Computed values

crystal & method & remark & result \\
\hline
Ge18Sb26Te9Se47 glass & r²SCAN with HSE06's shift & a learned potential made the glass & RI at 1550 nm 3.496 \\
B65N35 glass (density 2.482 g/cm³) & r²SCAN+rVV10 & a learned potential made the glass & E-modulus 303 GPa; mean coordination number 3.89; average bond length 1.604 angstrom; energy of formation -0.530 eV per atom; pressure -1.4 GPa \\
77.7SiO2·16BaO·6.4K2O glass & r²SCAN+rVV10 & a learned potential made the glass & mass per unit volume 2.911 g/cm3; E-modulus 54.7 GPa; average cation coordination number 4.88; average bond length 2.117 angstrom; energy of formation -3.00 eV per atom \\
Ga10Ge11.5Sb24S54.5 glass & HSE06 & a learned potential made the glass & calculated energy gap excluding band tails 2.18 eV \\
amorphous Si87P13 oxide & r²SCAN with HSE06's shift & a learned potential made the glass & calculated Tauc bandgap E_g 7.91 eV; RI at 633 nm 1.477 \\
amorphous La50Zr50 oxynitride with 25% N & r2SCAN & a learned potential made the glass & ε(0) 27.8 \\
amorphous Si40Al30Y30 oxide & r²SCAN+rVV10 & a learned potential made the glass & mass per unit volume 3.557 g/cm3; E-modulus 100 GPa; average cation coordination number 4.92; average bond length 1.960 angstrom; energy of formation -3.32 eV per atom \\
Si76C11N5O8 glass (density 2.199 g/cm³) & r²SCAN+rVV10 & a learned potential made the glass & E-modulus 105 GPa; average bond length 2.179 angstrom; energy of formation -0.124 eV per atom; pressure -4.9 GPa \\
68Ta2O5·32La2O3 glass & r²SCAN with HSE06's shift & a learned potential made the glass & calculated Tauc bandgap E_g 4.91 eV; RI at 633 nm 2.056 \\
57.1PbO·14.3Bi2O3·28.6TeO2 glass & r²SCAN+rVV10 & a learned potential made the glass & mass per unit volume 7.483 g/cm3; E-modulus 28.3 GPa; average cation coordination number 4.31; average bond length 2.251 angstrom; energy of formation -1.21 eV per atom \\
70.8ZnO·20.5WO3·6.2GeO2·2.6Ga2O3 glass & r²SCAN with HSE06's shift & a learned potential made the glass & RI at 633 nm 1.986 \\
Si8C35O7H50 glass (density 1.895 g/cm³) & r²SCAN+rVV10 & a learned potential made the glass & E-modulus 78.9 GPa; average bond length 1.644 angstrom; energy of formation -0.301 eV per atom; pressure 5.6 GPa \\
29.1Ta2O5·28.3La2O3·42.5HfO2 glass & r²SCAN with HSE06's shift & a learned potential made the glass & calculated Tauc bandgap E_g 5.06 eV; RI at 633 nm 2.075 \\
71SiO2·19.4K2O·9.7B2O3 glass & r²SCAN+rVV10 & a learned potential made the glass & average bond length 2.141 angstrom; energy of formation -2.77 eV per atom \\
amorphous Si95B5 oxide & r²SCAN+rVV10 & a learned potential made the glass & mass per unit volume 2.239 g/cm3; E-modulus 64.5 GPa; average cation coordination number 3.95; average bond length 1.611 angstrom; energy of formation -2.95 eV per atom \\
35.1La2O3·54.1TiO2·10.8GeO2 glass & r²SCAN+rVV10 & a learned potential made the glass & mass per unit volume 5.351 g/cm3; E-modulus 93.7 GPa; average cation coordination number 6.26; average bond length 2.272 angstrom; energy of formation -3.48 eV per atom \\
amorphous Ge17Ag10Se45S28 & r²SCAN with HSE06's shift & a learned potential made the glass & RI at 1550 nm 2.651 \\
Si0.5La0.4Zr0.1O1.309N0.327 glass & r2SCAN & a learned potential made the glass & ε(0) 15.1 \\
Hf0.76Al0.24O0.752N0.752 glass & r²SCAN with HSE06's shift & a learned potential made the glass & calculated Tauc bandgap E_g 3.30 eV; RI at 633 nm 2.380 \\
In15Ge25Te33Se27 glass & r²SCAN+rVV10 & a learned potential made the glass & mass per unit volume 5.317 g/cm3; E-modulus 26.1 GPa; mean coordination number 3.04; average bond length 2.654 angstrom; energy of formation -0.198 eV per atom \\
amorphous Sb35Ag15Se50 & r²SCAN with HSE06's shift & a learned potential made the glass & RI at 1550 nm 3.794 \\
amorphous Si5Se62S33 & r²SCAN+rVV10 & a learned potential made the glass & mass per unit volume 3.354 g/cm3; E-modulus 9.29 GPa; mean coordination number 2.10; average bond length 2.251 angstrom; energy of formation 0.0154 eV per atom \\
amorphous Zr56Bi27Ti12Ge5 oxide & r²SCAN with HSE06's shift & a learned potential made the glass & calculated Tauc bandgap E_g 3.90 eV; RI at 633 nm 2.247 \\
amorphous Zn72Ge28 oxide & r2SCAN & a learned potential made the glass & ε(0) 10.9 \\